{"compound": "C12H16NiO2Te8", "space_group": "P-1", "method": "rev-vdW-DF2+U", "density of states within about 0.4 eV of the Fermi level [states/eV per atom]": 0.164}
{"compound": "CrPd8", "space_group": "I4/mmm", "system": "spins ferromagnetic", "method": "HSE", "density of states within about 0.4 eV of the Fermi level [states/eV per atom]": 0.705, "spin polarisation near the Fermi level [%]": 55.86, "largest spin moment on one atom [μB]": 3.569}
{"compound": "Y2Cu4As5", "space_group": "I4/mmm", "system": "+0.8% uniaxial strain along [110]", "method": "r²SCAN", "density of states within about 0.4 eV of the Fermi level [states/eV per atom]": 0.299, "energy relative to the unstrained cell [meV/atom]": 0.453, "uniaxial stress, positive in tension [GPa]": 0.875}
{"compound": "MnNi2Al3", "space_group": "P4/mmm", "method": "r²SCAN", "density of states within about 0.4 eV of the Fermi level [states/eV per atom]": 0.446, "largest spin moment on one atom [μB]": 3.110}
{"compound": "Sc8TeSe3", "space_group": "I4mm", "method": "r²SCAN", "density of states within about 0.4 eV of the Fermi level [states/eV per atom]": 0.753}
{"compound": "Ti4RuFe3", "space_group": "I4/mmm", "system": "at 2 GPa", "method": "r²SCAN", "remark": "doubtful: the average over energy may be far from the value at the Fermi level itself, and can even change the other way", "density of states within about 0.4 eV of the Fermi level [states/eV per atom]": 0.302}
{"compound": "Sr8InN4", "space_group": "R-3m", "method": "GGA-PBEsol", "density of states within about 0.4 eV of the Fermi level [states/eV per atom]": 0.433}
{"compound": "Al3B4N6As", "space_group": "R3m", "method": "r²SCAN", "density of states within about 0.4 eV of the Fermi level [states/eV per atom]": 0.052}